{"compound": "Zn2Pb3S2Se3", "space_group": "R3m", "system": "at the lattice parameters of Pb3Sn2S2Se3", "method": "r2SCAN meta-GGA", "lowest Γ-point phonon frequency excluding acoustic modes (imaginary reported as negative) [cm⁻¹]": -29.33}
{"compound": "rock-salt scandium phosphide", "space_group": "Fm-3m", "method": "HISS", "calculated Eg [eV]": 0.00, "experimental value": "band gap = 1.1 eV"}